{"compound": "TaNb2CO2", "space_group": "Cm", "system": "+0.5% uniaxial strain along [010]", "method": "PBE", "theoretical band-gap energy [eV]": 0.00}
{"compound": "grattarolaite (Fe3PO7)", "system": "+2.4% biaxial (0001) strain at constant perpendicular cell length", "method": "PET-OMat-S (machine-learned potential)", "remark": "not the ground state", "strain energy Es [meV/atom]": 11.53, "mean in-plane stress (negative in compression) [GPa]": 6.130}
{"compound": "Ta3W2C5 (tantalum tungsten carbide)", "space_group": "I4/mmm, tetragonal", "system": "(001) plane strained biaxially by -1.6%", "method": "r²SCAN", "electronic density of states near the Fermi level (within about 0.2 eV) [states/eV per atom]": 0.307}
{"compound": "KLiTa2O6 (potassium lithium tantalum oxide)", "space_group": "C2, monoclinic", "system": "(010) plane strained biaxially by -1%", "method": "PBEsol", "CBM effective mass [mₑ]": 2.50}